compound & space group & system & functional & remark & result \\
\hline
La4SnPTe2 & P2/m & - & SOGGA & - & density of electronic states g(E) within roughly 0.4 eV on either side of the Fermi level 0.378 states/eV per atom \\
tetragonal CaMgIn & I4/mmm, no. 139 & Cd at the Mg position, site fraction 1/10 & r²SCAN & - & unit-cell edge length a 4.622 Å; lattice parameter c 15.83 Å; mean dopant–neighbour distance over the 8 closest atoms 3.118 Å; relative change in mean atomic volume -0.433 % \\
tetragonal Hf$_2$RhNiCu$_2$Al$_2$ & P$\bar{4}$m2, no. 115 & neutral Hf on the Ni site, 32-atom supercell, elemental reference states & PET-OMat-S (machine-learned potential) & - & formation energy E$_f$ 3.06 eV \\
cubic Nb$_3$In & Pm$\bar{3}$n, no. 223 & Li at the In position, site fraction 1/8 & PET-OMat-S (machine-learned potential) & - & substitution energy 1.38 eV \\
monoclinic LaLuNb$_2$O$_8$ & P2, no. 3 & Cl at the O position (site 1 of 4), site fraction 1/16 & GGA-PBEsol & - & net μ$_{spin}$ per cell 0.995 μB; maximum site-projected spin moment 0.244 μB \\
Co4CuGa5 & P4/mmm & (110) surface, 8.0 Å film & r²SCAN & - & E$_{vac}$ − E$_F$ 4.68 eV \\
tetragonal TaNb$_3$Zn$_4$ & I4mm, no. 107 & - & GGA-PBEsol & - & formation enthalpy 0.13 eV/atom \\
cubic RhNaFr$_{2}$F$_{6}$ & Fm$\bar{3}$m & sodium-site lead (PbNa), 1 of 4 replaced & r²SCAN & - & unit-cell edge length a 8.960 Å; mean dopant–neighbour distance over the 6 closest atoms 2.400 Å; relative change in mean atomic volume 3.313 % \\
(010) monoclinic Y$_3$Sc$_2$AlN$_6$ surface & C2/m, no. 12 & film thickness 4.9 Å & PET-OMat-S (machine-learned potential) & - & γ$_{surf}$ 2.38 J/m² \\
ScRhAs & Pnma & (001) surface, 3.7 Å film & r²SCAN & - & γ$_{surf}$ 1.54 J/m² \\
L10 AuCu & P4/mmm, no. 123 & Sc at the Cu position, site fraction 1/16 & GGA-PBEsol & doubtful: it relaxed to a cell whose proportions differ from the given one's by over 8% & density of electronic states g(E) within roughly 0.4 eV on either side of the Fermi level 0.322 states/eV per atom \\
Hf3Zr14WP18 & C2 & - & GGA-PBEsol & - & density of electronic states g(E) within roughly 0.4 eV on either side of the Fermi level 0.509 states/eV per atom \\
(11$\bar{2}$0) rhombohedral HfTiNi$_2$ surface & R$\bar{3}$m, no. 166 & film thickness 6.2 Å & r²SCAN & - & γ$_{surf}$ 2.13 J/m² \\
tetragonal HgMoNiIr & I4/mmm, no. 139 & - & optB88-vdW & doubtful: it includes the strain energy of another functional's geometry & ΔH$_{mix}$ relative to HgMoIr$_2$ (P4/mmm) and HgMoNi$_2$ (P4/mmm) -8.327 meV atom⁻¹ \\
orthorhombic Ba$_2$Ta$_5$Nb$_3$O$_{12}$ & Fmmm, no. 69 & - & r2SCAN+rVV10 & - & density of electronic states g(E) within roughly 0.4 eV on either side of the Fermi level 0.195 states/eV per atom \\
Ti$_2$Pt$_2$In & - & (100) film, about 7 Å thick, orientation given in the ordered crystal's axes, with palladium in place of the outermost platinum & HSE & - & E$_{vac}$ − E$_F$ 3.87 eV \\
6H-zinc sulfide & - & Cr at the Zn position (site 3 of 3), site fraction 1/18 & GGA-PBEsol & - & net μ$_{spin}$ per cell 4 μB; maximum site-projected spin moment 3.263 μB \\
(100) tetragonal NpIr$_2$Si$_2$ surface & P4/nmm, no. 129 & film thickness 4.1 Å & GGA-PBEsol & not the ground state & average nearest-neighbour interatomic distance 2.446 Å; film thickness t from the outermost nuclear positions 2.637 Å; closest atom–atom distance 2.359 Å \\
hexagonal Hf$_5$Ge$_3$ & P6$_3$/mcm, no. 193 & In at the Hf position (8-fold site), site fraction 1/20 & r²SCAN & - & density of electronic states g(E) within roughly 0.4 eV on either side of the Fermi level 0.493 states/eV per atom \\
Ti3AuN2 & P63/mmc & - & r²SCAN & - & unit-cell edge length a 3.037 Å; lattice parameter c 18.16 Å \\
Ta3Mo5 & Im-3m & W substituting for Mo (next to 8 Mo), 1 in 20 & HSE & - & density of electronic states g(E) within roughly 0.4 eV on either side of the Fermi level 0.473 states/eV per atom \\
rhombohedral Nb$_2$AuC & R$\bar{3}$m, no. 166 & Cd at the Au position, site fraction 1/7 & r²SCAN & - & substitution energy 0.37 eV \\
tetragonal TaPt$_6$Ga & P4/mmm, no. 123 & Mo at the Ta position, site fraction 1/4 & GGA-PBEsol & - & density of electronic states g(E) within roughly 0.4 eV on either side of the Fermi level 0.485 states/eV per atom; spin polarization P close to the Fermi level 10.05 %; net μ$_{spin}$ per cell 1.094 μB; maximum site-projected spin moment 0.663 μB \\
tetragonal SrAu$_2$ZnSn & I$\bar{4}$m2, no. 119 & neutral missing Zn atom, supercell of 25 atoms & r2SCAN+SOC & - & density of electronic states g(E) within roughly 0.4 eV on either side of the Fermi level 0.448 states/eV per atom \\
(010) monoclinic CoRhAs$_2$ surface & P2$_1$/m, no. 11 & film thickness 7.0 Å & GGA-PBEsol & doubtful & density of electronic states g(E) within roughly 0.2 eV on either side of the Fermi level 0.630 states/eV per atom \\
(100) monoclinic Hf$_2$ZnSi surface & P2$_1$/m, no. 11 & film thickness 9.9 Å & HSE & doubtful: it includes the strain energy of another functional's geometry & γ$_{surf}$ 2.07 J/m² \\
(010) orthorhombic Mn$_2$Rh$_3$Si surface & Cmmm, no. 65 & film thickness 18.9 Å & HSE & - & E$_{vac}$ − E$_F$ 4.60 eV \\
orthorhombic SrPd$_2$In & Pmmn, no. 59 & - & DFT-LDA & - & density of electronic states g(E) within roughly 0.4 eV on either side of the Fermi level 0.385 states/eV per atom \\
trigonal Pt$_4$SSe$_2$Te$_5$ & P3m1, no. 156 & neutral missing Se atom (site 2 of 2), supercell of 36 atoms & r²SCAN & - & density of electronic states g(E) within roughly 0.4 eV on either side of the Fermi level 0.371 states/eV per atom \\
rhombohedral CaMnIn$_4$Se$_8$ & R3m, no. 160 & S at the Se position (next to 4 In), site fraction 1/16 & HSE & doubtful: it includes the strain energy of another functional's geometry & substitution energy 0.10 eV \\
orthorhombic AgSn$_5$ & Fmmm, no. 69 & neutral Ag on the Sn site (site 2 of 3), 24-atom simulation cell, Sn-rich chemical potentials & GGA-PBEsol & doubtful & formation energy E$_f$ 0.27 eV \\
(10$\bar{1}$0) trigonal Pb$_4$Cd$_2$Se$_5$Te surface & P$\bar{3}$m1, no. 164 & film thickness 11.0 Å & r²SCAN & - & CBM depth below vacuum 4.31 eV \\